Calculated properties

When the gas-phase ion-pair formation e⁻ + Sn(dmae)2 → Sn(dmae)⁺ + dmae⁻ + e⁻ (dmae: 2-dimethylaminoethoxo) is calculated with PBE0-D3(BJ)//ωB97X-D3(BJ) (remark: not checked against measurements), the 0 K thermochemical threshold energy is 7.61 eV.
We ran r2SCAN+rVV10 on HfO2 in the polar orthorhombic Pca2_1 structure with Al replacing 6.25% and Gd replacing 6.25% of the cations, charge-balanced by vacancies on 3.12% of the O sites (stress-free, one SQS (Hf28Al2Gd2O62), homogeneous switching, polar layers become spacers and spacers become polar) (remark: this method missed its lab check; the polar phase is strongly distorted; real films switch at far lower fields) and found that its homogeneous-switching coercive field from the path's steepest slope, forward is 6.9 MV/cm and its intrinsic switching field from the maximum slope of the energy path, backward is 4.4 MV/cm.
When the reaction Rh(C2H4)2(acac)* → Rh(C2H4)(acac)* + C2H4* on Rh(100) (acac: acetylacetonate) is calculated with harmonic transition-state theory on optB88-vdW//rev-vdW-DF2 (remark: the same calculation in rev-vdW-DF2 missed its lab check on barriers; DFT didn't follow the whole path), the decadic logarithm of the forward rate coefficient in s⁻¹ at 200 °C is 12.0, the decadic logarithm of the forward rate coefficient in s⁻¹ at 300 °C is 12.2, the decadic logarithm of the forward rate coefficient in s⁻¹ at 400 °C is 12.4, the log10 of the reverse rate constant in s⁻¹ at 300 °C, per site at unit coverages is 2.6 and the log10 of the probability of reaction per surface impingement from the gas at 300 °C is 0.0.
We ran optB88-vdW//rev-vdW-DF2 on Si2Cl6 adsorbed on Cl-precovered (7.4 nm⁻²) Si-terminated Mo3Si(110) (cell cross-section 1.35 nm^2) (remark: the same calculation in rev-vdW-DF2 missed its lab check on clean surfaces; it binds differently on the clean surface) and found that its shift in adsorption energy vs. the clean surface (positive if weaker) is 0.09 eV.
We ran GGA-PBEsol on (Ta, N) co-substituted perovskite BaTiO3 (1 Ta on Ti sites and 1 N on O sites per 8 formula units) (minimum-energy arrangement among those tried, cell and ions relaxed to zero stress, Cm, pseudocubic directions a ≤ b ≤ c, single-domain state, fixed cell, 0 K) (remark: the same calculation in r2SCAN+rVV10 missed its lab check; the cell is polar, so this may be a frozen ferroelectric's response) and found that its minimum principal static relative permittivity is 42.0, its intermediate principal value of the static permittivity tensor is 60.2 and its maximum static dielectric eigenvalue ε_max is 71.4.
We ran RPBE//r2SCAN+rVV10 on the removal of one surface atom as HfF(g) on initially bare HfN(100), after adsorbing 19.6 F per nm² (0.81 nm² cell) (remark: not checked against measurements; a rebuilt layer, which a real surface needn't reach; an upper bound; the slab may be too thin) and found that its energy of removal at the most favourable site found, using surface ligands where any are needed is 6.19 eV.
We ran ωB97M-V//ωB97X-D3(BJ) on the gas-phase dissociative electron attachment e⁻ + TeMePh → TeMe + Ph⁻ (remark: not checked against measurements) and found that its 0 K thermochemical threshold energy is 1.51 eV.
When an O atom (bonded to C, and to Ti of the surface) of intact adsorbed acetone on clean anatase TiO2(101) surface (coverage 0.86 × 10¹⁴ cm⁻²) is calculated with HSE06 ΔSCF on r2SCAN+rVV10 geometries, the O 1s binding energy (referenced to the vacuum level of the adsorbate-free surface, calibrated to one measured line) is 538.34 eV and the O 1s core-level shift with respect to the substrate line is 2.70 eV.